| compound | case | theory | remark | PL band width W(300 K) for hole capture by the 0 state [eV] |
|---|---|---|---|---|
| β-MgMoO4 | terbium on the magnesium site, 4i site at (0.2, 0, 0.36) | r2SCAN with HSE06 band edges | further charges may be stable | 0.75 |